formula  symmetry  system  theory  result  measured
L12 Pt3Zn  -  -  DFT-PBE  electronic density of states near the Fermi level (within about 0.2 eV) 0.897 states/eV per atom  -
PbS2Zn  R-3m  -  DFT (LDA)  softest optical mode frequency at q = 0 (negative if unstable) 20.19 cm⁻¹  -
AlAs3GaIn  Imm2  +3% biaxial strain in the (100) plane  optB88-vdW  calculated band gap E_g 0.00 eV  -
Si3Sn  Fmm2  -  vdW-DF-cx  volume 24.7 Å³ per atom  -
V6O13  C2/m  -  DFT (LDA)  calculated band gap E_g 0.00 eV  V6O13 (phase not stated): band gap = 0.12 eV (100 K, insulating phase, approximate, angle-integrated photoemission gap, soft X-ray photoemission)
AlC2Ta3  P63/mmc  -1% biaxial strain in the (0001) plane  RPBE  calculated band gap E_g 0.00 eV  -
In4O7V2  P-3m1  -  DFT-r2SCAN  electron effective mass 0.72 mₑ  -
CGe3Si3Sn  Cm  +2.4% uniaxial strain along [001]  DFT-PBE  first-shell C bond distance (max.) 1.932 Å; average transverse strain -0.460 %  -